Calculated properties

| formula | space group | case | method | result |
|---|---|---|---|---|
| Ca3Hf2N6Ta | No. 12 | (100) face, 13.9 Å thick layer | r2SCAN | work function 1.68 eV |
| AsCrSe | No. 198 | neutral Cr vacancy (V(Cr)), 24-atom simulation cell | HSE06 | calculated widest gap near the Fermi level 0.952 eV; calculated gap between filled and empty levels 0.952 eV; net spin moment of the cell 18 μB; largest spin moment on one atom 3.197 μB |